When the band of the Si-O stretch of O bonded to Hf and Si (the lower in wavenumber of 2 such; one mode per cell) at the reacting site after the step O-H* + O-Hf(C5H5)(NMe2)2* → (O)2Hf(C5H5)(NMe2)* + HNMe2 (earlier: HfCp(NMe2)3 binds at O-H and loses NMe2 as HNMe2) on a-SiO₂ with 4.1 surface OH sites per nm² (in-plane cell area of 1.5 nm²) is calculated with PBEsol (remark: one small patch, and a learned potential made the glass; the product may have lower forms), the average length of the stretching bonds is 1.632 Å.